Computed values

formula & symmetry & system & functional & result \\
\hline
AlInSc$_{2}$N$_{4}$ & R3m, rhombohedral & ordered, space group R3m, 30% unlike pairs & PET-MAD-S 1.6 (machine-learned potential) & compression modulus 212 GPa \\
NbTi$_{2}$N$_{3}$ & Immm, orthorhombic & -1.5% uniaxial deformation along [100] & PBE & DOS within ~0.2 eV of E$_{F}$ 0.442 states/eV per atom; strain energy E$_{s}$ 2.693 meV per atom; uniaxial normal stress (compression negative) -5.690 GPa \\
TiAlPbLaO$_{6}$ & F-43m, cubic & - & r2SCAN & mean atomic volume 12 Å^3/atom \\
VNb$_{2}$N$_{3}$ & P-6m2, hexagonal & - & PBEsol & DOS within ~0.4 eV of E$_{F}$ 0.204 states/eV per atom \\